Ba₂ZrTiO₆ (P4/mmm, #123), uniaxial [001] strain of +3%, laterally clamped by r2SCAN → mean distance to the nearest neighbour 2.202 Å, shortest distance from O to its first shell of neighbours 1.993 Å, longest distance from O to its first shell of neighbours 2.212 Å
WMoSe₂Te₂ (P3m1, #156), +2.25% biaxial (0001) strain at constant perpendicular cell length by PBE+D3(BJ) → mean distance to the nearest neighbour 2.617 Å, shortest distance from Mo to its first shell of neighbours 2.558 Å, longest distance from Mo to its first shell of neighbours 2.724 Å
ferrous chloride (FeCl₂), 2D form by PBEsol → mean distance to the nearest neighbour 2.429 Å, height between the outermost atoms 2.809 Å, lattice constant a 3.433 Å, mean distance from the Fe site to its 6 nearest neighbours 2.429 Å
La₂Sc₂Si₃ (P6̄m2, #187), keeping the La₂Y₂Si₃ lattice by PBEsol → mean distance to the nearest neighbour 2.747 Å, mean distance from the Sc site to its first shell of neighbours 2.892 Å
CsAgO (I4/mmm, #139), uniaxial [100] strain of +1.5%, laterally clamped by PBEsol → mean distance to the nearest neighbour 2.349 Å, shortest distance from Cs to its first shell of neighbours 2.967 Å, longest distance from Cs to its first shell of neighbours 3.084 Å
KTiPBr2 (P-6m2), on the lattice of KHfPBr2 by PBEsol → mean distance to the nearest neighbour 2.684 Å, mean distance from the Ti site to its 5 nearest neighbours 2.538 Å
Nb₂SnO₆ (P3̄m1, #164), keeping the Nb₂TiO₆ lattice by PBEsol → mean distance to the nearest neighbour 2.032 Å, mean distance from the Sn site to its 8 nearest neighbours 2.205 Å
In₂TeS (Fmmm, #69), +3% biaxial (010) strain at constant perpendicular cell length by r2SCAN → mean distance to the nearest neighbour 2.868 Å, shortest distance from Te to its first shell of neighbours 2.842 Å, longest distance from Te to its first shell of neighbours 2.842 Å
Ge₂SeTe, 2D form, +0.5% in-plane biaxial strain by r2SCAN+rVV10 → mean distance to the nearest neighbour 2.613 Å, height between the outermost atoms 8.750 Å, shortest distance from Te to its first shell of neighbours 2.758 Å, longest distance from Te to its first shell of neighbours 3.487 Å
In2AlGaSe6 (P1), on the lattice of In2AlGaS6 by PBEsol → mean distance to the nearest neighbour 2.387 Å, mean distance from the Se site to its first shell of neighbours 2.480 Å
SnGeSeS3 (P1), -1.5% uniaxial strain along [001], other dimensions held by PBEsol → mean distance to the nearest neighbour 2.284 Å, shortest distance from Sn to its first shell of neighbours 2.419 Å, longest distance from Sn to its first shell of neighbours 2.537 Å
FePtNi6 (P4/mmm), +4.5% biaxial strain in the (001) plane, other dimensions held by PBEsol → mean distance to the nearest neighbour 2.536 Å, shortest distance from Pt to its first shell of neighbours 2.613 Å, longest distance from Pt to its first shell of neighbours 2.623 Å
FeCoPtNi (Pmm2, #25), uniaxial [010] strain of +1.6%, laterally clamped by PBEsol → mean distance to the nearest neighbour 2.515 Å, shortest distance from Fe to its first shell of neighbours 2.521 Å, longest distance from Fe to its first shell of neighbours 2.611 Å
ZrSnS2Se2 (P-3m1), on the lattice of ZrTiS2Se2 by PBE+D3(BJ) → mean distance to the nearest neighbour 2.592 Å, mean distance from the Sn site to its 6 nearest neighbours 2.648 Å
HfZrSe4, sheet by r2SCAN → mean distance to the nearest neighbour 2.675 Å, height between the outermost atoms 3.117 Å, lattice constant a 3.789 Å, lattice constant b 6.564 Å, mean distance from the Se site to its 3 nearest neighbours 2.684 Å
MgCdSn₈Se₁₀ (P3m1, #156), keeping the MgCdZn₈Se₁₀ lattice by r2SCAN → mean distance to the nearest neighbour 2.518 Å, mean distance from the Sn site to its 4 nearest neighbours 2.589 Å
CoCuAl₂ (P4/mmm, #123), uniaxial [100] strain of +1.5%, laterally clamped by PBE → mean distance to the nearest neighbour 2.517 Å, shortest distance from Al to its first shell of neighbours 2.488 Å, longest distance from Al to its first shell of neighbours 3.186 Å
CdSiO3 (C2/m), -4.5% biaxial strain in the (100) plane, other dimensions held by PBE → mean distance to the nearest neighbour 1.727 Å, shortest distance from Cd to its first shell of neighbours 2.135 Å, longest distance from Cd to its first shell of neighbours 2.740 Å
Zn₂Sb (P4/nmm, #129), keeping the Cu₂Sb lattice by PBEsol → mean distance to the nearest neighbour 2.487 Å, mean distance from the Zn site to its first shell of neighbours 2.683 Å
Cr₃Hf₂ZrN₆ (Amm2, #38), +3% shear, axes [010] and [100] by PBEsol → mean distance to the nearest neighbour 2.080 Å, shortest distance from Cr to its first shell of neighbours 1.972 Å, longest distance from Cr to its first shell of neighbours 2.221 Å
HfTi₃O₈ (Cm, #8), +2.4% biaxial (010) strain at constant perpendicular cell length by PBEsol → mean distance to the nearest neighbour 1.893 Å, shortest distance from Hf to its first shell of neighbours 1.995 Å, longest distance from Hf to its first shell of neighbours 2.235 Å
manganese aluminum (MnAl) (Pm3̄m, #221), +4.5% shear, axes [110] and [001] by PBEsol → mean distance to the nearest neighbour 2.471 Å, shortest distance from Mn to its first shell of neighbours 2.471 Å, longest distance from Mn to its first shell of neighbours 2.578 Å
alpha-quartz germanium dioxide by PBE (remark: doubtful) → mean distance to the nearest neighbour 1.766 Å
HfNbNi6 (P-6m2), on the lattice of HfZrNi6 by PBEsol → mean distance to the nearest neighbour 2.530 Å, mean distance from the Nb site to its 12 nearest neighbours 2.618 Å